First-principles data

crystal	system	functional	remark	electromechanical coupling kt² [%]
wurtzite-type GaN	(0001)-oriented film, -2% biaxial strain	r2SCAN+rVV10	not checked against measurements	0.8